| Compound | System | Functional | Remark | Zn 2p XPS binding energy shift vs. the mean over Zn atoms in the defect-free film [eV] |
|---|---|---|---|---|
| amorphous InGaZnO₄ with a low mass density of 4.75 g cm⁻³ | Zn atom (with a share of the trapped electrons; neighbours O at 1.85 and 2.05 Å; nearest metal In at 2.53 Å; 2.18 Å from the defect) at an O vacancy (charge 0; the missing O was bonded to 1 In and 2 Zn; nearest metals In at 2.0 Å, Zn at 2.2 Å, Zn at 2.6 Å, Ga at 3.1 Å and Ga at 3.3 Å) | LAK ΔSCF on r²SCAN geometries | not checked against measurements; a learned potential made the glass; includes a lasting rearrangement of the glass | 0.36 |